Simulation summary

| Crystal | Space group | System | Functional | Result |
|---|---|---|---|---|
| TlLuTe2 | R-3m | Mg_Lu | the study of a defect (r2SCAN+rVV10, against HSE06's band edges) | defect's formation energy in mid-gap, under the growth that favours it -0.72 eV |
| tetragonal Pb3O4 | - | Li_i | the study of a defect (r2SCAN, against HSE06's band edges) | defect's formation energy in mid-gap, under the growth that favours it 0.57 eV; interstitial's formation energy in mid-gap, from its element -2.26 eV |
| Cu2ZnGeTeS3 | Cm | W_Cu | the study of a defect (r2SCAN, against HSE06's band edges) | defect's formation energy in mid-gap, under the growth that favours it 4.14 eV |
| La3Ga5O12 | Ia-3d | Co on Ga's site | the study of a defect (r2SCAN, against HSE06's band edges) | defect's formation energy in mid-gap, under the growth that favours it 0.65 eV; defect's formation energy in mid-gap on its cheapest site, under the growth that favours it 0.58 eV |
| beta-CdP2 | P43212 | Cd vacancy | the study of a defect (r2SCAN, against HSE06's band edges) | defect's formation energy in mid-gap, under the growth that favours it 1.74 eV |
| X2-Sc2SiO5 | - | Na_i | the study of a defect (r2SCAN, against HSE06's band edges, with one trapped carrier's self-interaction removed) | defect's formation energy in mid-gap, under the growth that favours it 0.87 eV; interstitial's formation energy in mid-gap, from its element -0.21 eV |
| In4Sn3O12 | P-1 | H_i | the study of a defect (r2SCAN, against HSE06's band edges) | defect's formation energy in mid-gap, under the growth that favours it -0.60 eV |
| Bi6MoO12 | R-3 | As_i | the study of a defect (r2SCAN, against HSE06's band edges, with one trapped carrier's self-interaction removed) | defect's formation energy in mid-gap, under the growth that favours it 0.41 eV; interstitial's formation energy in mid-gap, from its element -0.45 eV |
| Al7BN8 | Cm | Cl_i | the study of a defect (r2SCAN, against HSE06's band edges) | defect's formation energy in mid-gap, under the growth that favours it 5.57 eV; interstitial's formation energy in mid-gap, from its element 3.93 eV |
| GeI2 | R-3m | H_i | the study of a defect (r2SCAN+rVV10, against HSE06's band edges) | defect's formation energy in mid-gap, under the growth that favours it 1.74 eV |
| HfTaN3 | Pnma | Sc on Hf's site | the study of a defect (r2SCAN, against HSE06's band edges) | defect's formation energy in mid-gap, under the growth that favours it 1.77 eV; defect's formation energy in mid-gap on its cheapest site, under the growth that favours it 1.77 eV |
| CdIn4As4Se | R3m | interstitial Fe | the study of a defect (r2SCAN+rVV10, against HSE06's band edges) | defect's formation energy in mid-gap, under the growth that favours it 1.60 eV; interstitial's formation energy in mid-gap, from its element 1.60 eV |
| SiTeS | P21/c | interstitial H | the study of a defect (r2SCAN+rVV10, against HSE06's band edges) | defect's formation energy in mid-gap, under the growth that favours it 1.83 eV |
| Mg8ZnN6 | P6_3/mcm | C_N | the study of a defect (r2SCAN, against HSE06's band edges) | defect's formation energy in mid-gap, under the growth that favours it 4.08 eV |
| pyrite-type GeN2 | - | Sn_Ge | the study of a defect (r2SCAN, against HSE06's band edges) | defect's formation energy in mid-gap, under the growth that favours it 0.97 eV |
| TaON | C2/m | Ni_i | the study of a defect (r2SCAN, against HSE06's band edges) | defect's formation energy in mid-gap, under the growth that favours it 0.52 eV; interstitial's formation energy in mid-gap, from its element 0.52 eV |